First-principles data

crystal	symmetry	functional	result
CaNbO4	P-1	HSE06	optical permittivity ε_opt 3.50; wavenumber of the lowest optical phonon at the Γ point 117 cm-1; maximum zone-center phonon frequency with LO-TO splitting 1048 cm-1
BaCaGa4O8	Imm2	full matrix elements in PBEsol, on HSE06's bands	electron mobility calculated with full electron–phonon matrix elements 56 cm2/V·s